Calculated properties

a-In-Ga-O (cation ratio In:Ga = 3:1), In atom (bonded to 7 O at 2.15 to 2.46 Å), quenched structure 7, no defects by LAK on r2SCAN geometries (remark: such values missed their lab check, which had only other elements; a learned potential made the glass) -> quadrupole coupling C_Q of ¹¹⁵In 148 MHz